Calculated properties

- α-aluminum(III) oxide in R-3c, F_O–Zr_Al pair, lowest formation energy configuration for each q: HSE06 (remark: the supercell may bias an open shell's anisotropy; not checked against measurements) slope of the formation energy with tensile biaxial strain in the (001) plane (charge -1, Fermi level at the valence band top) -564 meV/%, slope of the formation energy with tensile strain under uniaxial stress along [100] (charge -1, Fermi level at the valence band top, minimum over orientations) -252 meV/%, slope of the formation energy with tensile strain under uniaxial stress along [100] (charge -1, Fermi level at the valence band top, maximum over orientations) -120 meV/%
- monoclinic hafnium(IV) oxide in P21/c, Nb_Hf–H_i pair, lowest formation energy configuration for each q: HSE06 (remark: the supercell may bias an open shell's anisotropy; not checked against measurements) slope of the formation energy with tensile biaxial strain in the (001) plane (charge +1, Fermi level at the valence band top) 2 meV/%, slope of the formation energy with tensile strain under uniaxial stress along [100] (charge +1, Fermi level at the valence band top) 20 meV/%
- β-gallium sesquioxide in C2/m, Li_Ga–Sn_Ga pair, lowest formation energy configuration for each q: DD-r²SCAN (remark: the supercell may bias an open shell's anisotropy; not checked against measurements) slope of the formation energy with tensile biaxial strain in the (001) plane (charge 0) -138 meV/%, slope of the formation energy with tensile strain under uniaxial stress along [100] (charge 0) -37 meV/%
- hafnium zirconate (HfZrO4) in Pc, Ta_Hf–V_Zr pair, ordered alloy, ground-state structure in each charge state: DD-r²SCAN (remark: the supercell may bias an open shell's anisotropy; not checked against measurements) slope of the formation energy with tensile biaxial strain in the (001) plane (charge -4, Fermi level at the valence band top) -96 meV/%, slope of the formation energy with tensile strain under uniaxial stress along [100] (charge -4, Fermi level at the valence band top) 62 meV/%
- m-zirconium(IV) oxide, Ti_Zr–V_O pair, lowest formation energy configuration for each q: r2SCAN (remark: the supercell may bias an open shell's anisotropy; not checked against measurements) slope of the formation energy with tensile biaxial strain in the (001) plane (charge 0) 47 meV/%, slope of the formation energy with tensile strain under uniaxial stress along [100] (charge 0) 5 meV/%
- alpha-quartz silicon(IV) oxide in P3221, B_Si–Sn_Si pair, lowest formation energy configuration for each q: DD-r²SCAN (remark: the supercell may bias an open shell's anisotropy; not checked against measurements) slope of the formation energy with tensile biaxial strain in the (001) plane (charge 0) 6 meV/%, slope of the formation energy with tensile strain under uniaxial stress along [100] (charge 0, minimum over orientations) -30 meV/%, slope of the formation energy with tensile strain under uniaxial stress along [100] (charge 0, maximum over orientations) 52 meV/%